Relaxed structures from a DFT study of a Ga vacancy near the interface of SiO2 on the polar faces of GaN

They can include metastable forms and reference structures, such as a clean host or a free molecule. Learned potentials proposed many of the starting structures, and made any amorphous part.

A periodic cell (Ga78H6N75O73Si33, charge -1), relaxed in r2SCAN:
265
Lattice="11.4786 0 0 -0.4415 11.4701 0 0.483 -0.349 25.1699" pbc="T T T"
N 2.068 8.798 0.282
N 8.465 7.211 0.513
N 4.638 11.349 0.519
N 9.37 4.197 0.707
N 3.218 5.743 0.728
N 0.109 6.496 0.709
N 5.5 7.927 0.711
N 1.88 0.463 0.826
N 6.237 4.874 0.762
N 10.69 9.589 0.844
N 7.711 10.372 0.847
N 10.306 1.205 0.922
N 7.197 1.94 0.917
N 1.002 3.479 0.859
N 4.087 2.731 0.983
Ga 1.904 7.116 1.226
Ga 10.249 7.753 1.248
Ga 7.999 5.452 1.268
Ga 7.162 8.568 1.347
Ga 1.063 10.08 1.295
Ga 6.737 0.104 1.407
Ga 3.702 0.866 1.363
Ga 8.974 2.449 1.449
Ga 2.752 4.019 1.443
Ga 11.118 4.759 1.354
Ga 4.991 6.233 1.392
Ga 0.566 1.706 1.499
Ga 5.862 3.182 1.532
Ga 9.44 10.905 1.505
N 1.906 7.063 3.233
N 10.26 7.784 3.248
N 3.681 0.899 3.344
N 11.15 4.735 3.321
N 8.061 5.504 3.267
N 4.995 6.255 3.34
N 7.212 8.546 3.304
N 1.033 10.076 3.271
N 6.763 0.135 3.365
N 0.59 1.683 3.425
N 8.957 2.451 3.404
N 2.766 3.992 3.381
N 9.42 10.856 3.432
N 5.868 3.194 3.451
N 4.134 9.33 3.504
Ga 3.219 5.792 3.945
Ga 0.137 6.538 3.889
Ga 8.519 7.27 3.939
Ga 5.434 8.052 3.94
Ga 2.371 8.827 3.917
Ga 10.755 9.549 3.936
Ga 1.92 0.375 3.964
Ga 10.294 1.179 4.027
Ga 7.196 1.909 4.017
Ga 4.081 2.688 4.004
Ga 1.001 3.483 3.995
Ga 9.38 4.256 3.964
Ga 6.317 5.001 3.986
Ga 7.638 10.321 3.985
Ga 4.556 11.092 3.986
N 1.9 0.385 5.928
N 1.001 3.466 5.934
N 9.379 4.25 5.923
N 6.314 4.999 5.942
N 3.234 5.769 5.903
N 0.136 6.524 5.878
N 8.519 7.277 5.913
N 5.454 8.035 5.945
N 2.342 8.829 5.919
N 10.754 9.562 5.903
N 7.642 10.327 5.947
N 10.293 1.168 5.981
N 7.185 1.921 5.96
N 4.08 2.701 5.963
N 4.559 11.119 5.974
Ga 8.948 2.458 6.542
Ga 11.155 4.739 6.529
Ga 1.912 7.042 6.508
Ga 10.283 7.793 6.533
Ga 4.122 9.313 6.545
Ga 9.423 10.822 6.547
Ga 6.768 0.136 6.586
Ga 3.654 0.903 6.567
Ga 0.601 1.675 6.566
Ga 5.864 3.216 6.56
Ga 2.755 4.003 6.554
Ga 8.061 5.512 6.595
Ga 4.992 6.268 6.581
Ga 7.204 8.546 6.585
Ga 1.021 10.083 6.577
N 1.935 7.041 8.444
N 6.777 0.137 8.548
N 3.646 0.904 8.525
N 0.612 1.668 8.531
N 8.929 2.453 8.476
N 5.851 3.224 8.515
N 2.724 4.01 8.503
N 11.147 4.715 8.481
N 10.272 7.796 8.497
N 9.443 10.81 8.506
N 8.04 5.506 8.569
N 4.995 6.265 8.553
N 7.211 8.555 8.558
N 4.136 9.312 8.551
N 1.021 10.092 8.564
Ga 10.275 1.172 9.021
Ga 0.167 6.52 9.005
Ga 7.172 1.947 9.14
Ga 4.055 2.729 9.069
Ga 9.381 4.218 9.134
Ga 2.345 8.794 9.137
Ga 4.552 11.127 9.121
Ga 1.912 0.395 9.23
Ga 0.983 3.46 9.184
Ga 6.271 4.981 9.245
Ga 3.22 5.77 9.184
Ga 8.522 7.281 9.205
Ga 5.466 8.025 9.203
Ga 10.754 9.541 9.208
Ga 7.684 10.339 9.179
N 10.239 1.181 10.904
N 0.229 6.519 10.874
N 3.991 2.759 10.957
N 7.131 1.954 11.093
N 9.363 4.201 11.077
N 3.231 5.763 11.111
N 2.379 8.796 11.094
N 7.748 10.364 11.132
N 4.54 11.149 11.113
N 0.907 3.43 11.215
N 8.517 7.265 11.19
N 5.491 8.047 11.236
N 1.933 0.404 11.296
N 6.221 4.952 11.264
N 10.796 9.484 11.254
Ga 4.134 9.338 11.476
Ga 11.111 4.839 11.609
Ga 6.802 0.156 11.706
Ga 3.753 1.043 11.739
Ga 0.443 1.576 11.7
Ga 8.927 2.412 11.676
Ga 5.725 3.117 11.73
Ga 10.356 7.595 11.672
Ga 9.544 10.903 11.689
Ga 2.724 3.998 11.799
Ga 8.023 5.444 11.772
Ga 1.899 6.999 11.79
Ga 7.276 8.614 11.893
Ga 1.101 10.029 11.915
Ga 4.918 6.266 11.962
O 10.641 6.027 13.07
O 10.951 0.309 13.203
O 4.884 2.031 13.211
H 2.732 3.938 13.324
H 1.685 6.933 13.299
O 6.644 -0.164 13.449
O 8.938 1.986 13.442
O 8.184 5.294 13.564
O 7.402 8.932 13.691
O 1.46 9.757 13.664
O 4.797 6.368 13.792
Si 9.604 5.571 14.248
Si 9.818 0.918 14.264
Si 7.066 10.351 14.409
Si 4.957 2.412 14.811
O 8.486 11.118 14.767
O 6.055 3.627 14.873
O 3.16 8.074 14.92
Si 2.378 9.49 14.944
O 10.128 4.244 14.985
O 3.537 10.641 14.958
Si 3.927 6.664 15.121
O 3.504 2.9 15.327
O 2.811 5.477 15.321
O 9.615 6.827 15.274
O 10.576 1.67 15.479
O 5.427 1.191 15.75
O 0.973 3.494 15.683
O 6.089 10.227 15.712
Si 10.886 3.195 15.945
Si 2.488 4.011 15.925
O 7.361 5.833 16.026
Si 4.728 11.07 15.98
Si 6.773 4.305 16.163
O 1.517 9.565 16.297
Si 8.508 6.939 16.434
O 4.779 6.773 16.538
O 7.901 3.288 16.704
O 8.165 8.515 16.652
O 10.473 9.869 16.834
O 5.616 4.429 17.299
O 10.346 3.338 17.485
O 2.63 4.088 17.509
Si 0.465 9.595 17.495
Si 8.997 9.649 17.48
O 4.218 10.787 17.486
O 8.082 10.97 17.673
Si 5.259 5.92 17.855
O 9.106 6.461 17.859
Si 8.811 3.194 18.054
O 0.49 8.17 18.287
O 0.873 10.812 18.502
O 6.591 6.42 18.68
O 8.556 1.81 18.829
Si 2.728 4.853 18.912
O 4.049 5.801 18.914
Si 4.852 -0.188 19.02
Si 7.985 0.308 18.991
O 9.356 9.195 18.998
O 6.394 0.275 19.137
O 8.347 4.359 19.091
Si 8.127 5.969 19.06
O 1.433 5.792 19.155
O 3.959 1.149 19.252
Si 0.967 7.289 19.569
Si 1.167 -0.142 20.043
O 2.866 3.648 19.956
O 4.002 10.039 20.001
O 2.262 8.022 20.192
O 1.635 1.388 20.291
Si 3.115 2.09 20.284
O 8.118 11.06 20.332
O 8.584 6.632 20.446
Si 9.413 10.099 20.353
O 10.661 11.119 20.454
O 11.209 7.113 20.62
Si 2.842 9.348 20.924
O 1.637 10.423 21.008
Si 9.761 7.356 21.302
O 9.489 8.948 21.466
O 3.985 2.195 21.633
O 5.338 0.037 22.33
O 3.181 8.898 22.446
Si 4.831 1.479 22.799
O 9.632 6.737 22.811
O 0.98 7.668 23.363
O 5.74 8.971 23.433
O 4.889 4.457 23.512
O 11.051 4.591 23.543
O 6.046 2.247 23.56
O 9.758 2.235 23.623
O 8.348 4.421 23.64
O 2.313 5.097 23.564
O 6.955 6.587 23.643
O 1.1 1.239 23.75
Si 2.159 8.71 23.727
O 7.796 -0.247 23.771
O 4.284 6.917 23.816
O 8.355 8.643 23.827
O 1.575 10.247 23.781
Ga 5.59 10.706 23.793
O 9.913 10.667 23.831
O 3.664 1.072 23.914
Ga 0.73 5.93 23.914
Si 8.507 7.053 23.944
Ga 6.583 4.022 23.979
Ga 10.841 0.908 24.118
Si 9.776 3.776 24.053
Si 3.771 5.405 24.1
Si 2.29 0.297 24.235
Si 5.715 7.591 24.163
Si 8.443 10.176 24.243
H 1.497 3.071 25.005
H 11.117 9.363 24.997
H 7.64 1.546 25.061
H 4.646 2.389 25.137

A periodic cell (Ga78H6N75O73Si33, charge +1, net moment 4 μB), relaxed in r2SCAN:
265
Lattice="11.4786 0 0 -0.4415 11.4701 0 0.483 -0.349 25.1699" pbc="T T T"
N 2.006 8.749 0.264
N 8.464 7.213 0.501
N 4.69 11.43 0.474
N 9.379 4.196 0.695
N 6.252 4.872 0.746
N 3.225 5.733 0.721
N 0.105 6.479 0.695
N 5.588 7.857 0.662
N 1.894 0.452 0.81
N 1.013 3.471 0.844
N 10.702 9.571 0.831
N 7.732 10.374 0.83
N 10.318 1.202 0.902
N 7.219 1.942 0.898
N 4.108 2.729 0.963
Ga 8.015 5.441 1.272
Ga 1.874 7.027 1.262
Ga 10.259 7.738 1.259
Ga 1.026 10.103 1.314
Ga 6.807 0.13 1.417
Ga 3.689 0.898 1.371
Ga 8.996 2.451 1.448
Ga 2.759 3.996 1.442
Ga 11.121 4.739 1.358
Ga 4.989 6.156 1.408
Ga 7.257 8.579 1.359
Ga 0.57 1.704 1.493
Ga 5.883 3.178 1.529
Ga 9.463 10.911 1.502
N 1.907 7.046 3.238
N 10.265 7.776 3.244
N 3.686 0.889 3.334
N 11.156 4.723 3.314
N 8.066 5.499 3.26
N 4.997 6.246 3.334
N 7.218 8.543 3.296
N 1.037 10.07 3.267
N 6.773 0.126 3.357
N 0.599 1.673 3.413
N 8.967 2.443 3.394
N 5.877 3.185 3.44
N 2.774 3.981 3.371
N 9.427 10.85 3.421
N 4.131 9.313 3.585
Ga 0.126 6.517 3.914
Ga 1.92 0.375 3.984
Ga 10.303 1.174 4.038
Ga 7.212 1.912 4.028
Ga 4.09 2.688 4.017
Ga 1.006 3.472 4.004
Ga 9.387 4.245 3.976
Ga 6.332 4.984 4.001
Ga 3.222 5.771 3.969
Ga 8.531 7.255 3.957
Ga 5.484 8.001 3.984
Ga 2.312 8.799 3.962
Ga 10.748 9.542 3.954
Ga 7.654 10.319 4.005
Ga 4.576 11.141 4.019
N 1.905 0.377 5.929
N 1.005 3.458 5.932
N 9.382 4.244 5.921
N 6.316 4.995 5.94
N 3.238 5.761 5.907
N 0.139 6.517 5.88
N 8.52 7.273 5.912
N 5.452 8.034 5.942
N 2.351 8.822 5.92
N 10.759 9.555 5.903
N 7.647 10.321 5.947
N 10.298 1.161 5.977
N 7.188 1.913 5.957
N 4.085 2.691 5.96
N 4.561 11.104 5.967
Ga 11.158 4.727 6.548
Ga 1.913 7.027 6.531
Ga 6.778 0.132 6.606
Ga 3.653 0.898 6.588
Ga 0.604 1.671 6.586
Ga 8.953 2.452 6.557
Ga 5.868 3.21 6.577
Ga 2.756 3.99 6.574
Ga 8.066 5.504 6.614
Ga 4.994 6.255 6.605
Ga 10.285 7.788 6.554
Ga 7.213 8.543 6.608
Ga 4.125 9.307 6.593
Ga 1.019 10.082 6.604
Ga 9.43 10.818 6.567
N 3.649 0.897 8.528
N 0.615 1.663 8.536
N 8.931 2.447 8.479
N 5.852 3.22 8.517
N 2.725 4.004 8.509
N 11.15 4.709 8.486
N 1.937 7.039 8.45
N 10.273 7.792 8.501
N 9.445 10.805 8.51
N 6.776 0.132 8.55
N 8.042 5.502 8.571
N 4.997 6.263 8.557
N 7.21 8.551 8.561
N 4.137 9.309 8.558
N 1.024 10.087 8.571
Ga 10.278 1.167 9.039
Ga 0.166 6.514 9.023
Ga 4.057 2.724 9.085
Ga 4.553 11.125 9.15
Ga 7.174 1.944 9.156
Ga 0.983 3.453 9.209
Ga 9.383 4.213 9.151
Ga 3.221 5.764 9.2
Ga 8.524 7.275 9.223
Ga 5.469 8.021 9.231
Ga 2.346 8.789 9.165
Ga 10.754 9.535 9.232
Ga 7.687 10.335 9.197
Ga 1.914 0.393 9.257
Ga 6.273 4.976 9.263
N 10.239 1.178 10.913
N 0.231 6.516 10.884
N 3.991 2.756 10.963
N 7.131 1.952 11.098
N 9.363 4.2 11.086
N 3.231 5.761 11.118
N 2.383 8.793 11.108
N 7.748 10.361 11.139
N 4.54 11.146 11.124
N 0.905 3.425 11.228
N 8.517 7.263 11.192
N 5.491 8.046 11.243
N 1.934 0.403 11.303
N 6.22 4.95 11.268
N 10.794 9.48 11.261
Ga 4.137 9.338 11.512
Ga 11.111 4.839 11.629
Ga 6.806 0.155 11.721
Ga 0.437 1.567 11.733
Ga 8.927 2.41 11.689
Ga 5.724 3.114 11.744
Ga 10.356 7.588 11.699
Ga 9.544 10.902 11.706
Ga 3.756 1.044 11.764
Ga 2.724 3.995 11.811
Ga 8.021 5.444 11.785
Ga 1.9 6.995 11.806
Ga 7.278 8.609 11.907
Ga 1.098 10.028 11.927
Ga 4.918 6.263 11.978
O 10.629 6.044 13.073
O 10.96 0.323 13.208
O 4.888 2.028 13.209
H 2.742 3.939 13.333
H 1.681 6.924 13.313
O 8.925 1.973 13.447
O 6.194 11.282 13.454
O 8.176 5.304 13.573
O 7.407 8.918 13.7
O 1.446 9.754 13.669
O 4.793 6.381 13.798
Si 9.815 0.916 14.275
Si 9.598 5.577 14.259
Si 7.068 10.337 14.418
Si 4.957 2.418 14.813
O 8.492 11.104 14.76
O 6.048 3.638 14.867
O 3.144 8.075 14.923
Si 2.375 9.497 14.945
O 3.541 10.641 14.934
O 10.131 4.239 14.963
Si 3.917 6.669 15.127
O 3.499 2.895 15.318
O 2.807 5.475 15.315
O 9.615 6.824 15.29
O 10.565 1.67 15.49
O 5.437 1.194 15.739
O 0.97 3.489 15.67
O 6.087 10.222 15.718
Si 10.883 3.2 15.942
Si 2.483 4.007 15.915
O 7.349 5.845 16.032
Si 4.727 11.075 15.962
Si 6.763 4.315 16.162
O 1.52 9.597 16.299
Si 8.497 6.948 16.439
O 4.765 6.78 16.543
O 8.157 8.525 16.645
O 7.894 3.299 16.701
O 10.457 9.895 16.813
O 5.604 4.434 17.297
O 10.341 3.359 17.479
O 2.623 4.081 17.5
Si 0.445 9.609 17.474
Si 8.987 9.664 17.464
O 4.197 10.812 17.466
O 8.069 10.982 17.664
Si 5.241 5.922 17.857
O 9.086 6.481 17.872
Si 8.807 3.207 18.046
O 0.452 8.17 18.244
O 0.844 10.807 18.511
O 6.567 6.42 18.696
O 8.56 1.822 18.825
Si 2.703 4.862 18.891
O 4.025 5.806 18.913
Si 4.844 -0.157 18.99
Si 7.974 0.327 18.975
O 9.358 9.213 18.986
O 6.382 0.305 19.123
O 8.338 4.363 19.093
O 1.401 5.796 19.128
Si 8.104 5.969 19.059
O 3.942 1.168 19.259
Si 0.937 7.294 19.517
Si 1.143 -0.137 20.041
O 2.822 3.666 19.953
O 4.003 10.057 19.969
O 2.238 8.037 20.13
O 1.608 1.393 20.294
Si 3.077 2.111 20.265
Si 9.392 10.112 20.34
O 8.097 11.072 20.322
O 8.564 6.625 20.457
O 10.648 11.118 20.49
O 11.204 7.144 20.61
Si 2.828 9.358 20.843
O 1.635 10.435 21.006
Si 9.747 7.372 21.27
O 9.446 8.957 21.46
O 3.931 2.234 21.636
O 5.355 0.089 22.253
O 3.181 8.867 22.371
Si 4.809 1.51 22.754
O 9.647 6.76 22.803
O 0.966 7.673 23.409
O 4.918 4.502 23.497
O 11.052 4.575 23.521
O 5.648 9.044 23.545
O 6.028 2.247 23.553
O 9.746 2.225 23.627
O 8.352 4.439 23.639
O 2.318 5.107 23.558
O 6.948 6.606 23.635
Si 2.159 8.718 23.622
O 7.871 -0.219 23.727
O 1.112 1.236 23.741
Ga 5.673 10.816 23.689
O 4.262 6.944 23.838
O 8.302 8.646 23.82
O 1.612 10.242 23.769
O 9.964 10.636 23.842
O 3.69 1.05 23.904
Ga 0.72 5.908 23.894
Si 8.524 7.061 23.924
Si 9.776 3.769 24.039
Ga 6.594 4.003 23.956
Ga 10.85 0.903 24.091
Si 3.773 5.406 24.09
Si 5.71 7.597 24.092
Si 2.306 0.299 24.213
Si 8.481 10.174 24.222
H 7.684 1.556 25.042
H 1.504 3.063 24.99
H 11.123 9.349 24.984
H 4.67 2.387 25.116

A periodic cell (Ga78H6N75O73Si33, charge +3), relaxed in r2SCAN:
265
Lattice="11.4786 0 0 -0.4415 11.4701 0 0.483 -0.349 25.1699" pbc="T T T"
N 5.592 7.968 0.435
N 8.591 7.217 0.492
N 9.415 4.172 0.637
N 6.274 4.945 0.642
N 0.139 6.516 0.65
N 3.251 5.826 0.735
N 1.969 0.521 0.844
N 7.226 1.935 0.81
N 1.071 3.518 0.791
N 10.807 9.573 0.818
N 4.115 9.932 0.846
N 7.78 10.382 0.789
N 4.664 10.905 0.771
N 10.396 1.177 0.852
N 4.162 2.767 0.902
Ga 8.074 5.458 1.246
Ga 11.135 4.759 1.328
Ga 5.061 6.355 1.334
Ga 10.307 7.749 1.314
Ga 7.194 8.548 1.288
Ga 9.048 2.443 1.4
Ga 2.82 4.067 1.41
Ga 7.024 0.19 1.497
Ga 0.583 1.79 1.494
Ga 5.939 3.255 1.47
Ga 1.806 6.865 1.462
Ga 0.915 10.322 1.493
Ga 9.508 10.9 1.5
Ga 3.553 1.154 1.61
N 8.1 5.517 3.211
N 7.226 8.564 3.234
N 8.992 2.451 3.337
N 2.815 4.021 3.332
N 11.185 4.755 3.28
N 5.035 6.304 3.267
N 1.909 7.084 3.317
N 10.291 7.804 3.262
N 1.057 10.119 3.34
N 6.793 0.158 3.354
N 3.717 0.951 3.433
N 0.63 1.714 3.398
N 5.915 3.234 3.375
N 4.137 9.359 3.383
N 9.456 10.866 3.402
Ga 8.523 7.287 3.945
Ga 10.323 1.197 4.046
Ga 7.23 1.958 4.034
Ga 1.041 3.52 4.013
Ga 9.411 4.26 3.962
Ga 6.355 5.048 3.978
Ga 3.291 5.808 3.982
Ga 0.119 6.538 3.985
Ga 5.433 8.107 3.95
Ga 2.439 8.866 3.997
Ga 10.755 9.553 4.018
Ga 7.676 10.312 4.011
Ga 4.585 11.063 4.036
Ga 1.927 0.432 4.08
Ga 4.152 2.772 4.069
N 7.206 1.947 5.943
N 1.03 3.49 5.927
N 9.402 4.263 5.897
N 6.336 5.025 5.911
N 3.264 5.793 5.902
N 0.149 6.537 5.91
N 8.534 7.298 5.893
N 5.471 8.063 5.924
N 2.359 8.853 5.942
N 10.772 9.581 5.933
N 7.665 10.344 5.936
N 1.919 0.412 5.977
N 10.318 1.188 5.969
N 4.113 2.737 5.976
N 4.582 11.138 5.973
Ga 6.791 0.158 6.614
Ga 3.69 0.929 6.615
Ga 0.615 1.709 6.623
Ga 8.971 2.478 6.57
Ga 5.899 3.253 6.601
Ga 2.775 4.031 6.601
Ga 11.171 4.746 6.574
Ga 8.083 5.529 6.614
Ga 5.025 6.298 6.612
Ga 1.934 7.062 6.553
Ga 10.288 7.808 6.585
Ga 7.216 8.561 6.615
Ga 4.147 9.33 6.602
Ga 1.04 10.098 6.647
Ga 9.438 10.847 6.594
N 6.794 0.156 8.549
N 3.664 0.923 8.541
N 8.946 2.468 8.483
N 5.872 3.247 8.527
N 2.737 4.029 8.521
N 11.161 4.727 8.5
N 1.949 7.055 8.465
N 10.285 7.81 8.516
N 9.457 10.83 8.522
N 0.626 1.69 8.556
N 8.057 5.52 8.566
N 5.014 6.284 8.558
N 7.226 8.571 8.563
N 4.153 9.329 8.563
N 1.036 10.109 8.597
Ga 10.288 1.19 9.068
Ga 4.072 2.75 9.103
Ga 0.18 6.533 9.053
Ga 7.189 1.962 9.174
Ga 0.996 3.479 9.24
Ga 9.393 4.233 9.175
Ga 3.24 5.788 9.222
Ga 8.535 7.293 9.241
Ga 5.482 8.042 9.247
Ga 2.365 8.807 9.183
Ga 7.697 10.354 9.214
Ga 4.569 11.144 9.16
Ga 1.929 0.415 9.28
Ga 6.287 5.003 9.285
Ga 10.763 9.554 9.256
N 10.249 1.194 10.937
N 0.237 6.529 10.914
N 3.999 2.776 10.975
N 7.139 1.965 11.111
N 9.37 4.212 11.105
N 3.244 5.778 11.131
N 2.397 8.805 11.12
N 4.548 11.165 11.123
N 0.916 3.443 11.248
N 8.527 7.273 11.206
N 7.754 10.376 11.151
N 1.942 0.416 11.325
N 6.226 4.972 11.288
N 5.499 8.06 11.257
N 10.797 9.492 11.267
Ga 4.149 9.359 11.527
Ga 6.81 0.169 11.739
Ga 0.448 1.584 11.746
Ga 8.932 2.423 11.717
Ga 11.118 4.853 11.663
Ga 10.362 7.601 11.723
Ga 9.548 10.912 11.729
Ga 3.768 1.061 11.776
Ga 5.733 3.131 11.754
Ga 2.737 4.016 11.832
Ga 8.03 5.458 11.812
Ga 1.914 7.008 11.831
Ga 7.285 8.62 11.919
Ga 1.102 10.033 11.933
Ga 4.918 6.284 12.015
O 10.631 6.036 13.115
O 10.927 0.294 13.238
O 4.895 2.022 13.208
H 1.713 6.907 13.338
H 2.763 3.966 13.354
O 8.901 1.956 13.467
O 6.156 11.242 13.458
O 8.174 5.303 13.598
O 7.42 8.908 13.713
O 1.423 9.668 13.662
O 4.74 6.422 13.836
Si 9.785 0.897 14.301
Si 9.594 5.561 14.296
Si 7.042 10.316 14.43
Si 4.938 2.388 14.815
O 8.441 11.107 14.807
O 6.03 3.601 14.915
O 3.517 10.588 14.907
O 10.101 4.218 15.018
Si 2.328 9.464 14.961
O 3.062 8.03 15.088
Si 3.889 6.642 15.197
O 3.468 2.837 15.308
O 9.599 6.793 15.35
O 2.811 5.421 15.395
O 10.546 1.644 15.514
O 5.416 1.153 15.727
O 0.947 3.467 15.733
O 6.051 10.18 15.726
Si 4.692 11.04 15.933
Si 10.858 3.167 15.981
Si 2.475 3.942 15.954
O 7.361 5.739 16.104
Si 6.75 4.223 16.23
O 1.432 9.699 16.277
Si 8.477 6.873 16.495
O 4.771 6.719 16.604
O 8.072 8.44 16.697
O 7.851 3.171 16.779
O 10.331 9.892 16.786
O 5.595 4.358 17.368
Si 0.325 9.577 17.405
O 4.128 10.826 17.446
O 10.314 3.288 17.527
O 2.662 3.945 17.546
Si 8.888 9.61 17.465
O 7.953 10.909 17.726
Si 5.229 5.849 17.912
O 9.067 6.428 17.941
O 0.321 8.073 18.048
Si 8.792 3.112 18.104
O 0.693 10.688 18.553
O 6.549 6.338 18.782
Si 4.748 -0.087 18.939
O 8.574 1.726 18.927
Si 2.674 4.793 18.897
Si 7.878 0.277 19.012
O 4.004 5.723 18.967
O 1.37 5.753 19.025
O 9.297 9.171 18.992
O 6.288 0.354 19.127
O 8.321 4.275 19.146
Si 8.09 5.88 19.112
O 3.84 1.22 19.246
Si 0.875 7.256 19.323
O 2.167 8.095 19.838
Si 0.982 -0.194 20.047
O 2.703 3.647 20.036
O 3.923 10.154 19.978
O 1.457 1.336 20.25
Si 2.912 2.073 20.272
Si 9.283 10.035 20.351
O 7.883 10.899 20.398
O 8.583 6.509 20.529
O 11.209 7.153 20.494
O 10.479 11.107 20.519
Si 2.699 9.35 20.669
O 1.491 10.376 21.026
Si 9.793 7.313 21.23
O 9.385 8.875 21.464
O 3.653 2.048 21.725
O 5.706 0.416 21.986
O 3.141 8.755 22.132
Ga 6.083 10.415 22.498
Si 4.832 1.576 22.687
O 9.878 6.744 22.807
O 5.742 8.706 22.962
O 0.84 7.73 23.255
O 5.654 2.826 23.39
Si 2.225 8.503 23.425
O 8.49 4.197 23.465
O 11.193 4.475 23.522
O 2.368 5.263 23.49
O 4.959 6.149 23.546
O 7.298 6.405 23.501
O 1.341 0.891 23.616
O 9.971 2.105 23.589
O 7.329 11.034 23.632
Ga 0.667 5.97 23.784
O 8.313 8.581 23.819
O 9.979 10.576 23.806
O 4.019 0.74 23.909
Ga 6.751 4.268 23.887
Si 8.763 7.039 23.928
Si 6.011 7.413 23.883
Ga 11.059 0.783 24.046
Si 9.906 3.652 23.98
Si 2.565 0.107 24.24
O 2.047 9.947 24.165
Si 8.508 10.121 24.202
Si 3.512 6.024 24.252
O 3.063 7.611 24.572
H 1.555 3.14 24.936
H 7.72 1.529 24.957
H 11.262 9.325 24.968
H 4.693 2.383 25.053
